DFT results

| Formula | Space group | Case | Theory | Result |
|---|---|---|---|---|
| K$_{2}$Ni$_{3}$Te$_{4}$ | Fmmm | - | DFT-HSE06 | theoretical least direct gap 1.32 eV |
| tavorite-type iron(III) hydroxide sulfate | - | - | r2SCAN+rVV10 | formation energy -1.49 eV/atom |
| cadmium pyrosulfate | P$\bar{1}$ | - | DFT-r2SCAN | density 2.98 g/cm³; energy above competing phases 12 meV/atom; cohesive energy 4.09 eV/atom |
| Li$_{2}$NiTiO$_{4}$ | I$\bar{4}$m2 | - | r2SCAN+U | theoretical band gap 1.69 eV |
| RhAsS | Pca2$_{1}$ | non-spin-polarized | DFT-r2SCAN | formation energy -0.74 eV/atom |
| Mn$_{7}$O$_{6}$Br$_{2}$ | P$\bar{4}$m2 | - | r2SCAN+U | formation energy -1.78 eV/atom |
| Tl$_{3}$Mg$_{2}$F$_{7}$ | I4/mmm | - | G0W0 with spin-orbit coupling | theoretical band gap 5.80 eV |
| TlAl2ClF6 | P4bm | - | DFT-r2SCAN | volume 14.3 Å³/atom |
| AgSc$_{2}$Se$_{4}$ | Fd$\bar{3}$m | - | r2SCAN+rVV10 | theoretical band gap 0.00 eV |
| Zn$_{4}$InP | F$\bar{4}$3m | - | DFT-HSE06 | magnetic moment 0.00 μB/atom |
| M'-ytterbium orthotantalate | - | - | DFT-HSE06 | theoretical band gap 4.61 eV |
| CsHgBO$_{3}$ | P$\bar{6}$ | - | r2SCAN+rVV10 | density 5.66 g/cm³; energy above competing phases 100 meV/atom; cohesive energy 4.42 eV/atom |